DFT results

* Cs4ZnP2 (R-3m), (10-17) surface: r2SCAN specific surface energy 0.22 J/m²
* (100)-oriented sulvanite-type Cu3VTe4 surface (No. 215): r2SCAN+rVV10 (remark: may be polar) specific surface energy 0.66 J/m²
* manganese iron silicide MnFe3Si4 (No. 146), (01-12) facet: r2SCAN specific surface energy 1.91 J/m²
* (321)-oriented intermetallic La4Pb3 surface (No. 220): PBEsol specific surface energy 0.94 J/m²
* silver gallium aluminum sulfide Ag2GaAlS4 (No. 82), (100) facet: r2SCAN specific surface energy 0.80 J/m²
* (10-12)-oriented AlB2-type ThNi2 surface, NSP calculation: PBEsol specific surface energy 1.66 J/m²
* (10-11)-oriented La3CuSiS7 surface (No. 173): r2SCAN specific surface energy 0.76 J/m²
* calcium palladium germanide CaPd2Ge2 (No. 139), (104) facet: r2SCAN specific surface energy 0.96 J/m²
* (001)-oriented intermetallic Er4Pd3Cu surface (No. 25): r2SCAN specific surface energy 1.10 J/m²
* (10-10)-oriented 4H-ZnS surface: r2SCAN specific surface energy 0.64 J/m²
* copper cadmium indium selenide Cu2CdIn2Se5 (No. 8), (20-1) facet: r2SCAN specific surface energy 0.47 J/m²
* (110)-oriented ordered Sn0.5Ge0.5Se surface (No. 26): r2SCAN+rVV10 specific surface energy 0.37 J/m²